thermal ALD of NiSi on Ni/Si-terminated NiSi(010) (axes b < a < c) from Ni(CH2CHCH2)Cp, then SiCl4, then H2 (doses: 10 Pa for 2 s then 100 Pa for 10 s then 100 Pa for 10 s, with 5 s purges) was studied in a mean-field microkinetic model on r2SCAN+rVV10//rev-vdW-DF2 (worse than guessing on published processes) (remark: this model missed its lab check; growth from the precursor alone may be false; the precursor already loosens a ligand as it lands; the model has no sink for the precursor's carbon, so any that stays limits growth; saturation is unsure, as dense layers rebuild the surface; self-limited growth, off the film's composition, with solid C favoured), where its net Ni growth per cycle (400 °C) equals 17 atoms/nm² and its net Si growth per cycle (400 °C) equals 0.091 atoms/nm². Within a mean-field microkinetic model on optB88-vdW//rev-vdW-DF2 (worse than guessing on published processes), an AB-type thermal ALD process for NiSi2 (A = CpNi(η³-allyl), B = SiH2Cl2) on NiSi2(111) with Si termination (doses: 10 Pa for 2 s then 100 Pa for 10 s, with 5 s purges) (remark: this model missed its lab check; growth from the precursor alone may be false; the model has no sink for the precursor's carbon, so any that stays limits growth; some by-products' volatility is assumed; saturation is unsure, as dense layers rebuild the surface; no growth of NiSi2; that may be false, as this functional puts deposition too far uphill) is found to have a net Ni growth per cycle (100 °C) of 0.00 atoms/nm² and a net Si growth per cycle (100 °C) of 0.00 atoms/nm².